Computed values

Ni2CuSn [Fm-3m, no. 225], (111) biaxial strain, ε = -3% / PBEsol+DMFT / largest lasting moment of a d shell in the paramagnet 0.049 μB / largest instantaneous moment of a d shell 0.924 μB / mass enhancement of the quasiparticles 1.241
Ti4NbGa3 [I4/mmm, no. 139] / PBEsol+DMFT / largest lasting moment of a d shell in the paramagnet 0.123 μB / largest instantaneous moment of a d shell 1.680 μB / mass enhancement of the quasiparticles 1.196
NbAuAl [P6_3/mmc, no. 194] / PBEsol+DMFT / largest lasting moment of a d shell in the paramagnet 0.245 μB / largest instantaneous moment of a d shell 1.795 μB / mass enhancement of the quasiparticles 1.190
NbCo3Si2 [P4/mmm, no. 123], same cell size and shape as NbCo3Al2 / PBEsol+DMFT / largest lasting moment of a d shell in the paramagnet 0.248 μB / largest instantaneous moment of a d shell 1.732 μB / mass enhancement of the quasiparticles 1.481
Mo2VReTe8 [Imm2, no. 44] / PBEsol+DMFT / largest lasting moment of a d shell in the paramagnet 0.084 μB / largest instantaneous moment of a d shell 1.915 μB
CuNiSn [P-62m, no. 189], same cell size and shape as PdNiSn / PBEsol+DMFT / largest lasting moment of a d shell in the paramagnet 0.056 μB / largest instantaneous moment of a d shell 0.943 μB / mass enhancement of the quasiparticles 1.215
VHfTaS6 [R-3, no. 148], ordered R-3 structure with 100% unlike-atom pairs / PBEsol+DMFT / largest lasting moment of a d shell in the paramagnet 1.823 μB / largest instantaneous moment of a d shell 2.301 μB / mass enhancement of the quasiparticles 3.275
FeCoPd6 [P4/mmm] / PBEsol+DMFT / largest lasting moment of a d shell in the paramagnet 3.003 μB / largest instantaneous moment of a d shell 3.114 μB
Ni2AuIn2 [P3m1] / PBEsol+DMFT / largest lasting moment of a d shell in the paramagnet 0.063 μB / largest instantaneous moment of a d shell 0.963 μB / mass enhancement of the quasiparticles 1.260
Hf2NbFe4Ge4 [Immm, no. 71] / PBEsol+DMFT / largest lasting moment of a d shell in the paramagnet 0.598 μB / largest instantaneous moment of a d shell 1.820 μB / mass enhancement of the quasiparticles 1.627
MnVSe3 [P2_1/m, no. 11] / PBEsol+DMFT / largest lasting moment of a d shell in the paramagnet 3.769 μB / largest instantaneous moment of a d shell 3.909 μB
Cu3Ni3Sn2 [Pm] / PBEsol+DMFT / largest lasting moment of a d shell in the paramagnet 0.067 μB / largest instantaneous moment of a d shell 0.956 μB / mass enhancement of the quasiparticles 1.268
TaNiPt [C2/m], +2% biaxial strain in the (001) plane / PBEsol+DMFT / largest lasting moment of a d shell in the paramagnet 0.055 μB / largest instantaneous moment of a d shell 1.047 μB / mass enhancement of the quasiparticles 1.137
Ti2W2N3 [I4/mmm] / PBEsol+DMFT / largest lasting moment of a d shell in the paramagnet 0.063 μB / largest instantaneous moment of a d shell 1.465 μB / mass enhancement of the quasiparticles 1.099
Ti5Co4Cu [P4/mmm, no. 123] / PBEsol+DMFT / largest lasting moment of a d shell in the paramagnet 0.406 μB / largest instantaneous moment of a d shell 1.661 μB / mass enhancement of the quasiparticles 1.484
Ti2RuRhCo2Al2 [P-4m2, no. 115] / PBEsol+DMFT / largest lasting moment of a d shell in the paramagnet 0.311 μB / largest instantaneous moment of a d shell 1.549 μB / mass enhancement of the quasiparticles 1.431
ZrNbFe2P2 [Pmn2_1, no. 31], +1.5% shear, axes [001] and [010] / PBEsol+DMFT / largest lasting moment of a d shell in the paramagnet 0.252 μB / largest instantaneous moment of a d shell 1.713 μB / mass enhancement of the quasiparticles 1.299
HfRhIn5 [P4/mmm] / PBEsol+DMFT / largest lasting moment of a d shell in the paramagnet 0.026 μB / largest instantaneous moment of a d shell 1.115 μB / mass enhancement of the quasiparticles 1.019
MoCrIr6 [P4/mmm], -3% uniaxial strain along [100] / PBEsol+DMFT / largest lasting moment of a d shell in the paramagnet 1.610 μB / largest instantaneous moment of a d shell 2.516 μB / mass enhancement of the quasiparticles 2.016
La3LuCo4Sn2 [Amm2, no. 38], at a pressure of 1.5 GPa / PBEsol+DMFT / largest lasting moment of a d shell in the paramagnet 0.417 μB / largest instantaneous moment of a d shell 1.471 μB / mass enhancement of the quasiparticles 1.595
LuCu6S8 [Fm-3m, no. 225] / PBEsol+DMFT / largest lasting moment of a d shell in the paramagnet 0.013 μB / largest instantaneous moment of a d shell 0.380 μB / mass enhancement of the quasiparticles 1.003
KYFeCl6 [P312] / PBEsol+DMFT / largest lasting moment of a d shell in the paramagnet 3.862 μB / largest instantaneous moment of a d shell 3.880 μB
Sn4FeAl2O [P-3m1, no. 164] / PBEsol+DMFT / largest lasting moment of a d shell in the paramagnet 1.264 μB / largest instantaneous moment of a d shell 2.056 μB / mass enhancement of the quasiparticles 1.909
Co2PtMn [Pmmm] / PBEsol+DMFT (remark: not the ground state) / largest lasting moment of a d shell in the paramagnet 2.145 μB / largest instantaneous moment of a d shell 2.825 μB
Cr2RhPt [Cmmm, no. 65] / PBEsol+DMFT (remark: not the ground state) / largest lasting moment of a d shell in the paramagnet 1.080 μB / largest instantaneous moment of a d shell 2.369 μB / mass enhancement of the quasiparticles 2.055
Ba2CoAgN2 [Pmmm, no. 47] / PBEsol+DMFT / largest lasting moment of a d shell in the paramagnet 1.613 μB / largest instantaneous moment of a d shell 1.907 μB
In2Ga2ZnCuO8 [Pm, no. 6] / PBEsol+DMFT / largest lasting moment of a d shell in the paramagnet 0.927 μB / largest instantaneous moment of a d shell 0.967 μB
Ru5CoNi [R3m] / PBEsol+DMFT / largest lasting moment of a d shell in the paramagnet 0.813 μB / largest instantaneous moment of a d shell 1.657 μB / mass enhancement of the quasiparticles 1.623
CrPtGa [P3m1, no. 156] / PBEsol+DMFT / largest lasting moment of a d shell in the paramagnet 4.104 μB / largest instantaneous moment of a d shell 4.228 μB
FeMnNi3 [Cmcm, no. 63], at a pressure of 2.5 GPa / PBEsol+DMFT / largest lasting moment of a d shell in the paramagnet 3.496 μB / largest instantaneous moment of a d shell 3.663 μB
FeCoCd [P6_3/mmc, no. 194] / PBEsol+DMFT / largest lasting moment of a d shell in the paramagnet 2.551 μB / largest instantaneous moment of a d shell 2.727 μB
WCo5 [Amm2], on the lattice of WIr5 / PBEsol+DMFT / largest lasting moment of a d shell in the paramagnet 1.474 μB / largest instantaneous moment of a d shell 1.856 μB / mass enhancement of the quasiparticles 3.885